Calculated properties

formula; symmetry; system; functional; remark; result
In₁₀CdCo₅; Pm, No. 6; (110) facet; r2SCAN meta-GGA; -; surface energy 0.81 J/m2
MgAg7; Fm-3m; spin-orbit: if heavy; r2SCAN meta-GGA; -; resistivity at 300 K of a square wire 8 nm wide in r2SCAN, with any correction for spin-orbit coupling 13.6 μΩ cm
DyPdCuSi2; I-4m2; -; r2SCAN meta-GGA; 4f moments left out; net magnetic moment 0.00 μB/atom
LuNi2O4; Fd-3m; -; r²SCAN, for the best-conducting or the mean polarisation; -; energy of the lowest plasmon for the best-conducting or the mean polarisation 1.13 eV
Al₃GaN₄; P4̄3m, No. 215; -; r2SCAN meta-GGA; -; "density 4.03 g/cm³; energy above competing phases 20 meV/atom; cohesive energy 5.46 eV/atom"
TcCo; Pmma; -; r2SCAN meta-GGA; -; volume 12.3 Å³/atom
IrRhSe₃; R3̄, No. 148; wavelength: 850, thickness: 800, diameter: 10, bias: 2.8, gap: HSE06, bands: hse06; AMSET (on HSE06's bands); -; "mobility of electrons in the photodiode 270.6 cm²/(V s); mobility of holes in the photodiode 1444.3 cm²/(V s)"
Cu₃Ca₂O₄Cl₂; I4/mmm, No. 139; -; r²SCAN+U; the magnetic order is undecided; net magnetic moment 0.09 μB/atom
NiFe₂Si; Fm3̄m, No. 225; (110) facet; r2SCAN meta-GGA; -; surface energy 1.32 J/m2
Cu₂PmBS₄; Ama2, No. 40; (011) facet; r2SCAN meta-GGA; -; surface energy 0.59 J/m2
TiZrSc₂YN₅; R3m, No. 160; -; r2SCAN meta-GGA; -; volume 11.7 Å³/atom
Ni₂K₃O₄; Cmcm, No. 63; -; r²SCAN+U; -; bulk modulus 48 GPa
ZrBiYO₅; R3m, No. 160; -; HSE06 hybrid DFT; -; calculated band gap 4.49 eV
BiInAuPt; P6̄m2, No. 187; -; r2SCAN meta-GGA; -; "density 13.05 g/cm³; energy above competing phases 47 meV/atom; cohesive energy 3.74 eV/atom; states at Fermi level 0.40 per eV per atom"
BeTi₃B₄C; Amm2, No. 38; -; r2SCAN meta-GGA; -; net magnetic moment 0.00 μB/atom
HfPb₂Se₄; Pbam, No. 55; (210) facet; r²SCAN+rVV10; -; surface energy 0.39 J/m2